{"compound": "indium oxyfluoride (InOF)", "space_group": "No. 31", "method": "r²SCAN+rVV10", "formation energy [eV/atom]": -2.27}
{"compound": "KH2PO3S", "space_group": "No. 8", "method": "DFT (r2SCAN)", "formation energy [eV/atom]": -1.61}
{"compound": "CaRuB", "space_group": "No. 129", "method": "DFT (r2SCAN)", "formation energy [eV/atom]": -0.36}
{"compound": "Ta4NiC", "space_group": "P4/mcc", "method": "DFT (LDA)", "formation energy [eV/atom]": -0.24}